Calculated properties

Formula & Space group & Theory & Shear elastic modulus [GPa] & Modulus of elasticity in tension [GPa] & Poisson's ratio & Mass density [g/cm³] & Inverse volume compressibility [GPa] & Elastic anisotropy (universal index) \\
\hline
monoclinic Ni$_{3}$Ag$_{3}$TeO$_{8}$ & C2/m, No. 12 & r2SCAN+U & 30.0 & 82.9 & 0.38 & 6.43 & 111 & 16 \\
triclinic Mn$_{3}$O$_{4}$F$_{2}$ & P$\bar{1}$, No. 2 & r2SCAN+U & 74.9 & 197 & 0.31 & 4.76 & 172 & 1.3 \\